Cu3V2O8 (P-1): theory against experiment

Density
- experiment: 4.5 g/cm³ (mcbirneyite, calculated from X-ray cell)
- calculated, HSE: 4.21 g/cm³
- calculated, r²SCAN: 5.09 g/cm³
- calculated, r2SCAN+U: 5.07 g/cm³
- calculated, PBE0: 4.24 g/cm³